MgAl2Po4 (I-4); G0W0 from r²SCAN; computed band gap by G0W0: 2.16 eV
lithium cadmium borate (P-1); G0W0 from r²SCAN; computed band gap by G0W0: 5.18 eV
alpha-AgSbS2 (C2/c); G0W0 from r²SCAN; computed band gap by G0W0: 2.03 eV; vs expt.: band gap = 1.7 eV (miargyrite)
Bi2GeS4 (R-3m); G0W0 from r²SCAN; computed band gap by G0W0: 1.12 eV
ZnBeO2 (Pna21); G0W0 from r²SCAN; computed band gap by G0W0: 5.74 eV
BaLaAlO4 (P212121); G0W0 from r²SCAN; computed band gap by G0W0: 7.04 eV
CsTlO2 (P63/mmc); G0W0 from r²SCAN; computed band gap by G0W0: 2.21 eV
YAlSe3 (Cmc21); G0W0 from r²SCAN; computed band gap by G0W0: 3.37 eV
Li2Tl2GeTe4 (Ibam); G0W0 from r²SCAN; computed band gap by G0W0: 1.22 eV
monazite-type strontium selenate; G0W0 from r²SCAN; computed band gap by G0W0: 7.35 eV
Ca3PbSe4 (Pmmm); G0W0 from r²SCAN; computed band gap by G0W0: 2.89 eV
KSbO3 (R-3); G0W0 from r²SCAN; computed band gap by G0W0: 5.58 eV
HfTeSe4 (P2/m); G0W0 from r²SCAN; computed band gap by G0W0: 1.32 eV
LaZrSbO6 (P312); G0W0 from r²SCAN; computed band gap by G0W0: 5.76 eV
Y3ScO6 (R-3); G0W0 from r²SCAN; computed band gap by G0W0: 6.85 eV
chalcopyrite lithium aluminum telluride; G0W0 from r²SCAN; computed band gap by G0W0: 3.74 eV
CaSnO3 (Pnma); G0W0 from r²SCAN; computed band gap by G0W0: 4.88 eV; vs expt.: band gap = 4.4 eV (orthorhombic perovskite)
Zn2Sn2As3P (C2); G0W0 from r²SCAN; computed band gap by G0W0: 0.96 eV
InAl2P3 (Cc); G0W0 from r²SCAN; computed band gap by G0W0: 2.58 eV
Sb3AsTe6 (Pmc21); G0W0 from r²SCAN; computed band gap by G0W0: 0.64 eV
Ca2Ti3O8 (C2/m); G0W0 from r²SCAN; computed band gap by G0W0: 4.90 eV
Sc6TeO12 (R-3); G0W0 from r²SCAN; computed band gap by G0W0: 5.99 eV
BaCdPF (P4/nmm); G0W0 from r²SCAN; computed band gap by G0W0: 2.12 eV
SrLaInO4 (Pca21); G0W0 from r²SCAN; computed band gap by G0W0: 4.81 eV
MgSnAsP (I212121); G0W0 from r²SCAN; computed band gap by G0W0: 1.89 eV
Ga2Si2O7 (C2/c); G0W0 from r²SCAN; computed band gap by G0W0: 7.25 eV
As2Se2S (Pnma); G0W0 from r²SCAN; computed band gap by G0W0: 1.09 eV; vs expt.: As2Se2S (amorphous): optical gap = 1.62 eV (298 K, photon energy where absorption coefficient is about 8 cm-1, optical transmission)
beta-Al2TiO5 (Cmcm); G0W0 from r²SCAN; computed band gap by G0W0: 5.73 eV
NaIn(SeO4)2 (C2/m); G0W0 from r²SCAN; computed band gap by G0W0: 5.74 eV
Er2(CN2)NBr (Cmmm); G0W0 from r²SCAN (remark: 4f levels left out); computed band gap by G0W0: 3.32 eV
NaAlTe3 (P21/c); G0W0 from r²SCAN; computed band gap by G0W0: 2.16 eV
KHoTe4 (P4/nbm), atoms: as cut; G0W0 from r²SCAN (remark: 4f levels left out); computed band gap by G0W0: 0.95 eV